compound; space group; system; theory; remark; result
one Cl guest atom on free-standing monolayer 1H-WS₂ with a top-and-bottom pair of V_S (closest possible); -; where it lands; HSE06-D3(BJ) on r2SCAN+rVV10 geometries; -; "net spin moment 1 μB; theoretical gap between the filled and empty levels at Γ (in a periodic sheet of 79 atoms) 1.04 eV"
Ge(110), with one H on each top Ge atom, after adsorbing 4.4 O per nm²; -; reaction 1/2 O2(g) → O(surface), 1.36 nm² cell; rev-vdW-DF2//r2SCAN+rVV10; r2SCAN+rVV10 missed its lab check on metals; "mean reaction energy (from zero up to this coverage) -2.74 eV; mean reaction energy (from 1.5 per nm² up to this coverage) -2.79 eV"
clean m-HfO₂(1̄11); -; "Sn atom (in C6H18N3Sn; bonded to 3 N, and to 2 O of the surface) of the adsorbed product of the step Sn(NMe2)4 → Sn(NMe2)3* + NMe2*, coverage 0.76 per nm²"; r2SCAN+rVV10; the product may have lower forms; "shortest bond length Sn-N 2.03 Å; longest bond length Sn-N 2.13 Å; shortest bond length Sn-O (to the surface) 1.98 Å; longest bond length Sn-O (to the surface) 2.40 Å; height above the adsorbate-free surface's top heavy atom 1.3 Å"
wurtzite ZnO; -; Ir-for-Zn substitution (Ir_Zn), charge +2, spin 1/2, about Cs symmetry, nucleus: O with 4 Zn at 1.94 to 1.98 Å, 3.93 Å from the atom with the most spin; PBEsol on HSE06 geometries; sensitive to the k-mesh; "quadrupole coupling eQVzz/h of ¹⁷O 0.18 MHz; net spin on the atom (in its Voronoi cell) 0.011 electrons"
amorphous In-Ga-Zn oxide (In:Ga:Zn = 2:1:1); -; "Ga atom (with a share of the trapped electrons; neighbours O at 1.93, 1.93, 2.00 and 2.27 Å; nearest metal Ga at 2.56 Å; 1.59 Å from the defect) at an O vacancy (charge 0; the missing O was bonded to 1 In, 2 Ga and 1 Zn; nearest metals Ga at 1.6 Å, Ga at 1.6 Å, In at 2.2 Å, Zn at 2.4 Å and In at 3.7 Å)"; r2SCAN ΔSCF; "not checked against measurements; a learned potential made the glass"; core-level Ga 2p binding-energy shift (relative to its element's mean in the defect-free film) 0.10 eV
thiophene adsorbed on Si(111), with one H on each top Si atom; -; coverage 0.87 per nm², intact; RPBE-D3//r2SCAN+rVV10; not checked against measurements; adsorption energy (negative if bound) -0.31 eV
amorphous 1:4:1 indium-gallium-zinc oxide; -; Ga atom (bonded to 4 O at 1.76 to 1.99 Å), defect-free, quenched sample 7; HSE06 on r2SCAN geometries; "such values missed their lab check; a learned potential made the glass; the sign means little, as η is near 1"; quadrupole coupling C_Q of ⁷¹Ga -37.7 MHz
Sr/Ta co-substituted Pca2₁ ZrO₂ (Sr on 3.12% of cation sites, Ta on 6.25% of cation sites); -; stress-free, one quasi-random Zr29Ta2SrO64 cell, uniform polarization reversal through the tetragonal structure; r2SCAN+rVV10; not checked against measurements; "switching barrier 40.6 meV per formula unit; energy of the reversed state relative to the start, with the dopants left in place -5.0 meV per formula unit; spontaneous polarization (half the charge switched along c) 53.5 μC/cm²"
monoclinic ZrO2; P21/c; Nb on Zr's site next to interstitial O, charge 0, spin 1/2, about C1 symmetry, nucleus: O with 3 Zr at 2.04 to 2.18 Å, 2.56 Å from the atom with the most spin; r2SCAN on HSE06 geometries; this charge is never the stable one; "quadrupole coupling eQVzz/h of ¹⁷O -0.76 MHz; net spin on the atom (in its Voronoi cell) 0.034 electrons"
α-quartz SiO2(0001) with 9.7 F per nm²; -; etch step (*O)2SiF2 + Cl(g) → (*O)SiClF2 + *O• (Cl• breaking the Si-O back bond, from the Si side), 1.44 nm² cell; transition-state theory on HSE06-D3(BJ)//r2SCAN+rVV10; "this method missed its lab check on barriers; semilocal DFT tends to lower or remove radicals' barriers"; "log10 of the rate constant of crossing the barrier in s⁻¹ (from the adsorbed state, 25 °C) -14.8; log10 of the rate constant of crossing the barrier in s⁻¹ (from the adsorbed state, 250 °C) -3.2"
reaction TiBr₄* → TiBr₃* + Br* on Al-terminated Al₃Ti(110) precovered with 3.6 CH₃CH(CH₂)CH₃ per nm²; -; 1.4 nm² cell; r2SCAN+rVV10//rev-vdW-DF2; "the same calculation in rev-vdW-DF2 missed its lab check on clean surfaces' barriers; the layer rearranges into a higher form than its reference, and a lower one may exist; it binds differently on the clean surface; the clean surface's value is doubtful"; energy of the transition state less that on the clean surface, both relative to the gas 2.25 eV
α-Al2O3; R-3c; Hf on Al's site next to interstitial H, charge +1, spin 1/2, about C1 symmetry; HSE06 hybrid DFT; this charge is never the stable one; "net spin on all the Al atoms 0.01 electrons; net spin on all the H atoms 0.58 electrons; net spin on all the Hf atoms 0.08 electrons; net spin on all the O atoms 0.34 electrons"
hexagonal Co; P6₃/mmc; in shear on (11-22) along [-1-123], other stresses relaxed; GGA-PBEsol; -; "volume change (at 14.9% shear strain) 1.3 %; volume change (at 15.8% shear strain) 1.4 %; volume change (at 17.5% shear strain) 1.6 %"
adsorbate-free β-Si₃N₄(0001); -; reacted octafluorocyclobutane (split into C4F5 (on N and Si) and 3 × F (on Si)), coverage 0.67 per nm²; r2SCAN on r2SCAN+rVV10 geometries; "the surface is metastable, as it has a lower form; other products may be lower"; shift of the vacuum level by the adsorbate (relative to the adsorbate-free surface) -0.12 eV
periclase (MgO); -; B–F complex (B_Mg–F_O), charge +1, spin 1/2, about Cs symmetry, nucleus: O with 6 Mg at 2.10 to 2.12 Å, 3.0 Å from the atom with the most spin; HSE06 hybrid DFT; -; "isotropic ¹⁷O hyperfine coupling a -7.27 MHz; axial ¹⁷O hyperfine coupling b (A∥ = a + 2b) -0.39 MHz; quadrupole coupling eQVzz/h of ¹⁷O 0.40 MHz; field-gradient asymmetry η 0.00; net spin on the atom (in its Voronoi cell) 0.002 electrons; net s spin on the atom (in its PAW sphere) 0.001 electrons"
clean TiN(100) surface; -; one impact of a neutral 50 eV Ar atom, incident at 55° from the normal, on a line that passes 1.00 Å from N at the top and 0.68 Å from Ti 0.2 Å below the top, slab at 0 K, depths below the host's highest atom, negative above it; r2SCAN molecular dynamics; one trajectory, not a mean; "distance from the projectile to its nearest atom (at 26 fs) 2.01 Å; distance from the projectile to its nearest atom (at 30.5 fs) 1.65 Å; distance from the projectile to its nearest atom (at 44.7 fs) 1.64 Å; distance from the projectile to its nearest atom (at 59.2 fs) 2.44 Å; distance from the projectile to its nearest atom (at 76.9 fs) 3.06 Å; distance from the projectile to its nearest atom (at 94.6 fs) 4.12 Å"